Simulation summary

We ran LDA on anatase TiO$_{2}$ co-doped with 1 Zn substituting for Ti and 2 interstitial H per 8 formula units (stress-free P1 structure, lowest-energy arrangement identified, parent anatase axes, a ≤ b) (remark: the same calculation in PBEsol on the r2SCAN+rVV10 structure missed its lab check) and found that its optical dielectric constant ε$_{opt}$ (E ∥ a) is 6.57, its high-frequency dielectric constant along b is 6.58 and its clamped-ion dielectric constant in the c direction is 5.64.

We ran rev-vdW-DF2 on the H-transfer step from adsorbed Rh(CH$_{2}$CHCH$_{2}$)(CO)$_{2}$ to the Rh(111) surface, Rh(CH$_{2}$CHCH$_{2}$)(CO)$_{2}$* → Rh(CH$_{2}$CHCH)(CO)$_{2}$* + H* and found that its breaking C-H bond distance at the TS is 1.56 Å, its rigid-slab imaginary frequency at the first-order saddle point, given as a positive number is 782 cm⁻¹, its net QTAIM charge on the adsorbate in the transition state is -0.53 e and its ZPVE correction to the forward barrier height is -0.21 eV.

When Sn on Al's site in alpha-Al2O3 in R-3c (charge -1) is calculated with HSE06, the on-site IFC of Sn (softest axis) is 11.2 eV/Å², the intermediate principal value of the onsite force-constant tensor Φ$_{ii}$ of the tin atom is 20.5 eV/Å² and the maximum principal value of the onsite force-constant tensor Φ$_{ii}$ of the tin atom is 20.5 eV/Å².

When gaseous GeHF2 (name: difluorogermyl radical) is calculated with ωB97X-D3(BJ), the Ge partial atomic charge (Hirshfeld) is 0.49 e, the H partial atomic charge (Hirshfeld) is -0.02 e, the Hirshfeld charge q(F) per atom is -0.24 e, the spin population (Hirshfeld) of the germanium atom is 0.70, the spin population (Hirshfeld) of the hydrogen atom is 0.15 and the Hirshfeld atomic spin population of each F is 0.07.